formula & symmetry & method & result \\
\hline
Tl4Sc3NpSe8 & R-3m & r2SCAN+rVV10 shifted to the HSE06 gap & n(0) 3.01; ε$_{inf}$ 9.04; refractive index at 589 nm 2.97; long-wavelength birefringence 0.032; birefringence (λ = 589 nm) 0.679; direct absorption onset at α = 1 μm⁻¹ 1.22 eV \\
Na3(SeO4)F & P-43m & r2SCAN shifted to the HSE06 gap & n(0) 1.54; ε$_{inf}$ 2.37; refractive index at 589 nm 1.55; Abbe number V$_d$ 55; direct absorption onset at α = 1 μm⁻¹ 6.44 eV; calculated absorption onset energy minus bandgap 0.23 eV \\